DFT results

formula & case & functional & remark & result \\
\hline
clean Ru(0001) & reaction HfCp2Me2 → Hf(C5H5)Me2* + C5H5* (HfCp2Me2 = bis(cyclopentadienyl)dimethylhafnium) at a full inhibitor layer of acetic acid (bound by AcOH → C2H3O2* + ½ H2; 7.6 per nm²), cell footprint 1.57 nm², gas pressure set to 10 Pa & transition-state theory on r2SCAN+rVV10 & not checked against measurements; a structure isn't fully relaxed; a surface atom is drawn up, over an unknown barrier; from a constrained structure, not a true saddle; the final products' energy is unknown; the inhibitors move aside, over an unknown barrier; the top may be a constrained point on the way into the layer; with estimated vibrations & log10 of the net rate per site in s⁻¹, ignoring competing reactions (150 °C) -79.9; log10 of the net rate per site in s⁻¹, ignoring competing reactions (250 °C) -65.3; log10 of the net rate per site in s⁻¹, ignoring competing reactions (350 °C) -55.3 \\
a-HfO2 with a surface OH coverage of 6.7 per nm² & reaction Hf(NMe2)4 → HfC8H24N4(H)* (in which the surface's O-H bond parts, with what it took from the surface in brackets; Hf(NMe2)4 = tetrakis(dimethylamido)hafnium) at a full inhibitor layer of butanoic acid (bound by nPrCOOH + OH* → C4H7O2* + H2O; 5.0 per nm²), cell footprint 1.19 nm², gas pressure set to 10 Pa & transition-state theory on rev-vdW-DF2//r2SCAN+rVV10 & not checked against measurements; a higher saddle may lie on the way; a surface atom is drawn up, over an unknown barrier; an unconfirmed saddle; one patch of a glass that a learned potential made; with estimated vibrations & log10 of the rate constant of the reaction from the adsorbed state in s⁻¹ (250 °C) -21.4 \\
amorphous Al2O3 with 7.2 × 10¹⁴ F atoms/cm² & bis(ethylbenzene)molybdenum adsorbed, 2.22 nm² periodic slab model & r2SCAN+rVV10 & one patch of a glass that a learned potential made; the slab has a lower form & shortest distance from the molecule's C to the surface's Al 2.26 Å; net Bader charge of the adsorbed molecule 0.10 e \\
dried a-SiO2 with strained, exposed Si sites and 1.4 free OH/nm² & reaction O-H* + HfCl4 → O-HfCl3* + HCl at a full inhibitor layer of (dimethylamino)trimethylsilane (bound by SiMe3(NMe2) → SiC3H9* + C2H6N*; 0.7 per nm²), cell footprint 1.45 nm², gas pressure set to 10 Pa & transition-state theory on r2SCAN+rVV10 & not checked against measurements; one patch of a glass that a learned potential made; the slab has a lower form; with estimated vibrations & log10 of the net rate per site in s⁻¹, ignoring competing reactions (150 °C) 3.6; log10 of the net rate per site in s⁻¹, ignoring competing reactions (250 °C) 2.9; log10 of the net rate per site in s⁻¹, ignoring competing reactions (350 °C) 2.4 \\
clean Cu(111) & TiI4 adsorbed, 0.88 nm² periodic slab model & r2SCAN+rVV10 & - & shortest distance from the molecule's Ti to the surface's Cu 2.45 Å; shortest distance from the molecule's I to the surface's Cu 2.67 Å; elongation of the molecule's most stretched Ti-I bond on adsorption 16 %; net Bader charge of the adsorbed molecule -0.41 e \\
bare TiN(100) & reaction [C2H5O]* + Ru(chd)(CO)3 → [C2H5O]Ru(chd)(CO)2* + CO (Ru(chd)(CO)3 = tricarbonyl(1,3-cyclohexadiene)ruthenium) at a full inhibitor layer of ethanol (bound by EtOH → C2H5O* + ½ H2; 6.7 per nm²), 1.78 nm² cell, gas at 10 Pa & transition-state theory on optB88-vdW//r2SCAN+rVV10 & not checked against measurements; from a constrained structure, not a true saddle; its electronic state is in doubt; the final products' energy is unknown; with estimated vibrations & log10 of the net rate per site in s⁻¹, ignoring competing reactions (150 °C) -62.9; log10 of the net rate per site in s⁻¹, ignoring competing reactions (250 °C) -51.3; log10 of the net rate per site in s⁻¹, ignoring competing reactions (350 °C) -43.3 \\
clean W(110) & reaction Hf(NMe2)4 → C8H23HfN4* + H* (by C-H scission; Hf(NMe2)4 = tetrakis(dimethylamido)hafnium) at a full inhibitor layer of 1-octanethiol (bound by OctSH → C8H17S* + ½ H2; 6.1 per nm²), 1.48 nm² periodic slab model & r2SCAN+rVV10 & not checked against measurements; from a constrained structure, not a true saddle & transition-state energy (relative to the separated reactants) 11.09 eV; activation barrier (from the adsorbed state) 11.60 eV; shift of the transition-state energy by the inhibitor (inhibited less uninhibited surface, each at its best site) 14.71 eV \\